Simulation summary

compound	symmetry	system	theory	¹³C isotropic hyperfine parameter a<sub>iso</sub> [MHz]	¹³C anisotropic hyperfine parameter b (A∥ = a + 2b) [MHz]	Voronoi atomic spin population ρ [electrons]	s-projected spin magnetization within the atom's PAW sphere [electrons]	atomic p spin population ρ<sub>p</sub> (PAW sphere) [electrons]
4H-silicon carbide	P6<sub>3</sub>mc	C<sub>i</sub>-F<sub>i</sub> pair, 4H polytype, charge -2, spin 1/2, about Cs symmetry, nucleus: C with 1 C at 1.45 Å and 3 Si at 1.80 to 1.93 Å, part of the defect and with the most spin, mean of 2 alike	HSE06 hybrid DFT	26.9	28.9	0.288	0.009	0.153